Calculations on WNi in P4/mmm (on the lattice of WIr) with vdW-DF2 yield a density of states within about 0.2 eV of the Fermi energy of 1.081 states/eV per atom, an average electron speed at the Fermi level of 3.581 10⁵ m/s and a maximum spin magnetic moment on a single atom of 0.000 Bohr magnetons.
With WC, we obtain for La₂PdCu in Amm2 a density of states within about 0.2 eV of the Fermi energy of 1.015 states/eV per atom and an average electron speed at the Fermi level of 3.246 10⁵ m/s.
With DFT (LDA), we obtain for Ca₂RhNiZn in Imm2 (at 6 GPa) a density of states within about 0.2 eV of the Fermi energy of 0.422 states/eV per atom.
With r2SCAN-L, we obtain for TaZr₃C₄ in Pm3̄m a density of states within about 0.2 eV of the Fermi energy of 0.206 states/eV per atom.